First-principles data

formula; symmetry; system; theory; remark; result
AgICl6; Fm-3m; -; SCAN0; -; calculated smallest direct gap 2.651 eV
rhombohedral SrAg4Sb2; R-3m; at the lattice parameters of Ag4SrAs2; DFT-PBEsol; -; density of states N(E) averaged over approximately EF ± 0.2 eV 0.182 states/eV per atom
SiGe9; I-4m2; +1.6% uniaxial strain along [110], other dimensions held; DFT-r2SCAN; without LO-TO splitting; highest optical phonon frequency at Γ 391 cm-1
tetragonal AlBP2; P-4m2; (001) biaxial strain, ε = +1%; PET-OMAD-S (machine-learned potential); -; "strain-induced change in total energy 1.762 meV/atom; mean in-plane stress (negative in compression) 1.778 GPa"